With rev-vdW-DF2, we obtain for Si-terminated HfSi(210) (lattice constants b < c < a) with adsorbed SiBr<sub>2</sub> (remark: this method missed its lab check; some starts fell apart, so it may be short-lived) an energy of adsorption (negative = exothermic) of -2.90 eV and an E<sub>form</sub> (ref. HBr(g), SiH<sub>4</sub>(g), H<sub>2</sub>(g)) of -3.12 eV.

With RPBE on rescaled r²SCAN geometries, we obtain for one additional C atom incorporated in an amorphous Ta<sub>4</sub>N<sub>5</sub> matrix (single-cell result, rate-determining transition state of the easiest path percolating through the periodic cell, local environment N 1.50, Ta 2.02, Ta 2.06, Ta 2.37 Å, without zero-point energy) (remark: not checked against measurements; a most stable site has a host atom moved to another place, and a lower one may have been missed; an unconverged hop may be higher; for H in metallic glasses such barriers are mostly above the measured ones; a learned potential made the glass) an energy barrier to diffusion E<sub>diff</sub> of 3.91 eV.

With r²SCAN+rVV10, we obtain for a surface Mo atom (bonded to O and 10 Mo, and to N of the adsorbate; 1.1 Å below the adsorbate-free surface's top heavy atom; one of 2 alike) beside reacted Zr(NEtMe)4 (split into C9H24N3Zr (on Mo and O) and C3H8N (on Mo)) on Mo(110)-(2×1)-O (θ = 1/2, 3-fold hollow sites) (adsorbed at a surface density of 0.55 × 10¹⁴ per cm²) (remark: other products may be lower) a Mo-O bond distance of 2.13 Å, a shortest Mo–Mo bond length of 2.54 Å, a max. Mo-Mo bond distance of 3.22 Å and a surface–adsorbate Mo–N bond length of 2.42 Å.

With PW6B95-D3(BJ)//ωB97X-D3(BJ), we obtain for the gas-phase oxidative addition CuCp + SiH4 → CuH(SiH3)Cp (remark: the same calculation in ωB97M-V missed its lab check on transition metals' reaction enthalpies; a species has a lower, rearranged form; a species is a high-lying triplet, not what would really form) a ΔH<sub>rxn</sub> at 298 K of 166.7 kJ mol⁻¹.

With r²SCAN+rVV10//rev-vdW-DF2, we obtain for Ni(CH<sub>2</sub>CHCH<sub>2</sub>)<sub>2</sub> adsorbed on the I-precovered (5.2 nm⁻²), Ni/Si-terminated NiSi(111) surface (in-plane cell area 1.16 nm²) (remark: a rough estimate, and no saddle) an E<sub>pen</sub> through the adlayer (relative to the gas phase) of 0.28 eV.

Calculations on an N atom (bonded to 2 C and Hf; one of 3 alike) of intact adsorbed Hf(NEtMe)4 on hydroxylated monoclinic HfO2(-111), with 2.3 terminal OH, 2.3 bridging OH and 2.3 H2O per nm² (coverage 0.76 per nm²) with PBEsol ΔSCF on r²SCAN+rVV10 geometries (remark: not checked against measurements; at best metastable, as a reacted form is lower; a bond of the surface opens) yield an E<sub>B</sub>(N 1s) − E<sub>B</sub>(N 1s of N bonded to 2 C and one Hf in gaseous TEMAH) of -0.64 eV.

Calculations on the ligand redistribution SiBr<sub>2</sub>(CH<sub>3</sub>)<sub>2</sub>(g) + Al(CH<sub>3</sub>)<sub>3</sub>(g) → SiBr(CH<sub>3</sub>)<sub>3</sub>(g) + Al(CH<sub>3</sub>)<sub>2</sub>Br(g) with r²SCAN-D4//ωB97X-D3(BJ) (remark: not checked against measurements) yield a ΔH<sub>rxn</sub> at 298 K of -80.9 kJ mol⁻¹.

With r²SCAN+rVV10, we obtain for a SnS-type PbGeSSe monolayer in which Ge and S sit on the upper side and Pb and Se on the lower side (uniform polarization reversal, lattice kept fixed, s = all-atom arc length along the path) (remark: not checked against measurements) an energy at a distance of 1.2 Å along the path minus the initial energy of 117.0 meV per 4-atom cell, an energy at a distance of 1.36 Å along the path minus the initial energy of 36.8 meV per 4-atom cell and an energy at a distance of 1.54 Å along the path minus the initial energy of 0.0 meV per 4-atom cell.

Calculations on the (S<sub>O</sub>–Fe<sub>Ga</sub>) defect complex in beta-gallia (ground-state configuration in each charge state) with r2SCAN (remark: not checked against measurements) yield a (0/2+) CTL above the VBM of 0.70 eV, a linear pressure coefficient of ε(+2/0) − E<sub>VBM</sub> of 3 meV/GPa and a pressure coefficient of E<sub>C</sub> − ε(+2/0) of 42 meV/GPa.

With r²SCAN + T-matrix, we obtain for an Ir<sub>Al</sub> center in wurtzite aluminum nitride in No. 186 (charge state +2) (remark: not checked against measurements; the defect's scattering is probably a little low; a charged defect's resonance can depend on the cell's size) a frequency of the lowest phonon-scattering resonance, sharp or broad, determined from scattering phase shifts of 2.3 THz.

Calculations on Ag diffusion along the coincident-site Ir(111)/SiO<sub>2</sub>(0001) heterointerface (O-terminated α-quartz SiO<sub>2</sub>) (commensurate 13:4 interface supercell, rotated 13.9°, SiO<sub>2</sub> strained -0.4%/-0.4%) with RPBE (remark: the same calculation in r2SCAN missed its lab check; an idealized interface) yield an activation energy for migration of the Ag–vacancy pair on Ir sites along [-101] of 2.75 eV, an activation energy for migration of the Ag–vacancy pair on Ir sites along [1-21] of 2.75 eV, a diffusion barrier of the Ag interstitial or interstitialcy along [-101] of 1.21 eV and a diffusion barrier of the Ag interstitial or interstitialcy along [1-21] of 1.21 eV.

With ωB97M-V/C-PCM//B3LYP-D4, we obtain for the aqueous cleavage of the Zr-N bond of Zr(OH)3-NHZr(OH)3 (a cluster model of the oxidised surface of a nitride of Zr) by acid hydrolysis with H3O⁺ (3 further explicit waters, etchant at 1 mol/L, hydrolysis) (remark: this method missed its lab check; includes the metal's uptake of water; the metal may hold too few waters; forms with a further bridge, which can be much lower, were left out) a Gibbs energy change ΔG for forming the prereaction complex from the separated reactants at 25 °C of -239.5 kJ mol⁻¹, a ΔG<sub>TS</sub> relative to the free reactants for Zr–N bond scission at 25 °C of -177.4 kJ mol⁻¹ and a Gibbs free energy of the product complex relative to the separated reactants at 25 °C of -286.1 kJ mol⁻¹.

Calculations on an unsupported (101) nanosheet comprising 6 cationic layers of t-Hf<sub>0.5</sub>Zr<sub>0.5</sub>O<sub>2</sub> (P42/nmc) (indexed on a 3.6 × 3.6 × 5.2 Å cell, Hf and Zr in alternate planes, bare, 2 Lu for Hf and 1 O vacancy per 45 Å² cell, dopants in the outermost cation layer) with r²SCAN on r²SCAN+rVV10 geometries (remark: the same calculation in r2SCAN+rVV10 missed its lab check; the doped film is only metastable; the doped film is only metastable with the dopants in the middle; includes a rearrangement of a face with the dopants in the middle) yield an E<sub>seg</sub> of Lu from mid-film, negative = favorable of -0.423 eV per Lu.

Calculations on a Mn<sub>Ti</sub> center in anatase titania (total spin moment of 2 μB in the +1 charge state and 3 μB in the 0 charge state) with HISS (remark: the same atoms are lower as another defect; the spin is unsure; may be a broken-symmetry spin state; such values missed their lab check) yield a PL band width W(0 K) for electron capture by the +1 state of 0.62 eV.

Calculations on a Ga atom (bonded to 5 O; to 4 O without the defect; 2.57 Å from the defect) at interstitial H (charge -1; as a hydroxyl; nearest metals Zn at 2.3 Å, Zn at 2.4 Å, Ga at 2.6 Å, In at 2.6 Å and In at 3.0 Å) in In-Ga-Zn oxide (amorphous, 1:3:2 metal atomic ratio) with HSE06 on r²SCAN geometries (remark: such values missed their lab check; a learned potential made the glass; metals trap two of the electrons, and in HSE06 such forms are almost never as stable as charge +1) yield a gallium-71 quadrupolar coupling C_Q of 14.7 MHz.

With HISS, we obtain for interstitial H near the pseudomorphic Al<sub>0.5</sub>Ga<sub>0.5</sub>N/GaN(0001) interface (6.3 Å into the Al0.5Ga0.5N from interface 1, the Ga face, (0001), of GaN against Al0.5Ga0.5N, bonded to 1 Ga + 1 N at charge +1, bonded to 2 Al + 1 Ga at charge -1, Fermi level at the VBM of GaN, against H2 molecules) (remark: one site in one model; the H stays a proton, with its electrons on the stack's own atoms; not checked against measurements) an E<sub>form</sub>(q = 0) of 2.98 eV.